Calculated properties

Q: What does r²SCAN+SOC give for Co₅Fe₄ (I4/mmm)?
A: The anisotropy constant K is 0.49 MJ/m³, the anisotropy energy E_ani is 0.035 meV per magnetic atom, the magnetocrystalline anisotropy field μ₀H_A is 0.52 T, the magnetic hardness parameter is 0.33, the theoretical limit of the magnetic energy product (BH)_max is 772 kJ/m³ and the spin magnetization μ₀M is 2.38 T.

Q: What does HSE06 give for SnAu₄Sr (F4̄3m)?
A: The calculated band gap with SOC is 0.00 eV.

Task: estimate the r²SCAN shifted to the HSE06 gap result for cubic rubidium hexafluorogermanate.
Answer: direct absorption edge (α = 10 μm⁻¹) 9.57 eV, absorption coefficient at 589 nm from direct transitions 0.00 per μm and limiting efficiency of a 0.5-micrometre-thick solar cell based on the direct absorption spectrum 0.0 %

Task: estimate the r²SCAN result for ZrInGa2 (P4/mmm).
Answer: reflectance (λ = 450 nm) 60 %, reflectance (λ = 550 nm) 60 %, reflectance (λ = 633 nm) 60 % and reflectance (λ = 650 nm) 61 %

Task: estimate the r²SCAN result for ordered SrAu₂In₀.₅Ga₁.₅ (P4̄m2).
Answer: mean net atomic charge of Sr from Bader analysis 1.45 e, mean net atomic charge of Au from Bader analysis -1.06 e, mean net atomic charge of In from Bader analysis 0.40 e and mean net atomic charge of Ga from Bader analysis 0.31 e

Task: estimate the r²SCAN result for BiPd₁₅Mg₄ (P4/mmm).
Answer: mean net atomic charge of Mg from Bader analysis 1.62 e, mean net atomic charge of Pd from Bader analysis -0.48 e and mean net atomic charge of Bi from Bader analysis 0.73 e

Task: estimate the r²SCAN result for PtCoGe₂ (P2₁/m).
Answer: V_zz(Co) -0.71 ×10²¹ V/m², EFG asymmetry parameter η at the Co site 0.67, Co quadrupolar coupling constant C_Q (absolute value) 7.22 MHz and highest NQR transition frequency for Co 1.47 MHz

Q: What does r²SCAN give for SnTiHf (P6₃/mmc)?
A: The hafnium 5d density of states at the Fermi energy per eV per hafnium atom is 0.26, the titanium 3d density of states at the Fermi energy per eV per titanium atom is 0.31, the tin 5s density of states at the Fermi energy per eV per tin atom is 0.005 and the tin 5p density of states at the Fermi energy per eV per tin atom is 0.033.

Q: What does r²SCAN give for Sc2AgGa2 (P4/mbm)?
A: The N(E_F) is 0.61 per eV per atom.

Task: estimate the r²SCAN result for Al₅Zn₂Zr (I4/mmm).
Answer: real part of the relative permittivity at 633 nm -11 and imaginary part of the dielectric function at 633 nm 28

Q: What does r²SCAN give for AuRhV (Cmcm)?
A: The ε_2^inter(0.5 eV) is 57, the ε_2^inter(0.75 eV) is 40, the ε_2^inter(1 eV) is 31, the ε_2^inter(1.25 eV) is 33, the ε_2^inter(1.5 eV) is 40 and the ε_2^inter(2 eV) is 36.

Task: estimate the r²SCAN result for WNbRbO₆ (Imma).
Answer: formation energy -2.60 eV/atom

Task: estimate the r²SCAN result for PdNiHf (Amm2).
Answer: N(E_F) 0.43 per eV per atom

Q: What does r²SCAN+rVV10 give for PuYCs₂S₄ (P2/m)?
A: The net magnetization is 0.62 Bohr magnetons per atom.

Q: What does r²SCAN+rVV10 give for C₁₁H₈Cl₂N₂O₂ (P1̄)?
A: The mean net atomic charge of C from Bader analysis is 0.33 e, the mean net atomic charge of H from Bader analysis is 0.11 e, the mean net atomic charge of O from Bader analysis is -1.19 e, the mean net atomic charge of N from Bader analysis is -0.84 e and the mean net atomic charge of Cl from Bader analysis is -0.25 e.

Q: What does r²SCAN+rVV10 give for Bi₂YBa₂ (Ibam)?
A: The mean net atomic charge of Ba from Bader analysis is 1.24 e, the mean net atomic charge of Y from Bader analysis is 1.32 e and the mean net atomic charge of Bi from Bader analysis is -1.90 e.

Q: What does r²SCAN+rVV10 give for Pu₂TlCsCl₈ (P2/m)?
A: The electron m* (∥ b) is 31 mₑ.

Task: estimate the r²SCAN+U result for MgNi(TeO3)2 (C2/c).
Answer: largest magnetic moment from the spin density integrated over an atomic sphere 1.70 Bohr magnetons

Task: estimate the r²SCAN+rVV10 result for ordered CsK₀.₅Li₀.₅Te (Ibam).
Answer: V/N 40.4 A^3/atom

Q: What does r²SCAN+U give for SnCrO₂ (R3̄m)?
A: The real part of the relative permittivity at 633 nm is -5.1 and the imaginary part of the dielectric function at 633 nm is 1.8.

Q: What does r²SCAN give for the 237Np Mössbauer spectrum of NpBiSrO₆ (P3̄1c)?
A: The Np Mössbauer shift δ (w.r.t. NpAl₂) is -82 mm/s, the Np quadrupole interaction eQV_zz is 47.81 mm/s, the V_zz(Np) is 24.4 ×10²¹ V/m² and the EFG asymmetry parameter η at the Np site is 0.00.

Q: What does r²SCAN give for Mg12Ga6Sn (R-3)?
A: The ε_2^inter(3 eV) is 7.5 and the ε_2^inter(5 eV) is 1.6.

Task: estimate the r²SCAN+rVV10 result for C₉H₁₄ClN₃O₃ (P2₁).
Answer: hole effective mass at 12° from the c axis 4.8 mₑ, hole effective mass along b 11 mₑ and hole effective mass at 12 degrees from the direction perpendicular to the bc plane 24 mₑ

Task: estimate the r²SCAN shifted to the HSE06 gap result for NbCu₃Se₃S (R3m).
Answer: ordinary-ray index of refraction at a wavelength of 589 nm 2.94 and n (E ∥ c, λ = 589 nm) 2.89